First-principles data

rhombohedral Li1 O4 V1 Zn1 in R3, gap: HSE06, wavelength: 589, thickness: 500
functional: r²SCAN with independent particles and HSE06's gap
difference in optical absorption threshold between polarizations: 0.01 eV
absorption coefficient at 589 nm: 0.00 per μm
high-frequency dielectric constant ε_∞ in the independent-particle approximation: 3.57
Abbe number V_d: 26.4

tetragonal Cl4 Cu1 Ga1 in P-42c, gap: HSE06, wavelength: 193, thickness: 500
functional: r²SCAN with independent particles and HSE06's gap
difference in optical absorption threshold between polarizations: 0.01 eV
absorption coefficient at 193 nm: 10.43 per μm
photovoltaic efficiency limit for an absorber thickness of 500 nm: 0.0 %
high-frequency dielectric constant ε_∞ in the independent-particle approximation: 1.96
Abbe number V_d: 35.9